When LuPt2Te6 [P-3m1] (element: Te) is calculated with r2SCAN, with a core hole, the mean Te 3d5/2 BE (with core hole) is 572.41 eV and the site-to-site spread in Te 3d5/2 binding energy (max − min) is 1.55 eV.

We ran DFT-r2SCAN on LiGe2N3 [Cmc21] and found that its electron band mass is 0.32 mₑ.